Calculated properties

amorphous SiO2 with 4.1 OH groups per square nanometer, reaction O-H* + O-VCl3* → (O)2VCl2* + HCl (later ligand exchange; following O-H* + VCl4 → O-VCl3* + HCl; the grafted V is bonded to one O and one OH of the surface), in-plane supercell area 1.45 nm² by r2SCAN+rVV10 (remark: this method missed its lab check on barriers; one patch of a glass that a learned potential made) → Ea 0.87 eV, reverse activation energy from the adsorbed products 0.44 eV